- Zr3Rh2In3 (P-62m): r²SCAN hyperbolic spectral bandwidth Δ(ħω) 0.00 eV, average interband ε₂ between 800 and 2500 nm 39
- Au6ZnSb (P4/mmm): r²SCAN hyperbolic spectral bandwidth Δ(ħω) 0.00 eV, average interband ε₂ between 800 and 2500 nm 50
- Hf2AuC (P63/mmc): r²SCAN hyperbolic spectral bandwidth Δ(ħω) 0.00 eV, average interband ε₂ between 800 and 2500 nm 27
- SbSe2 (R-3m): r2SCAN+rVV10 hyperbolic spectral bandwidth Δ(ħω) 0.20 eV, average interband ε₂ between 800 and 2500 nm 2.2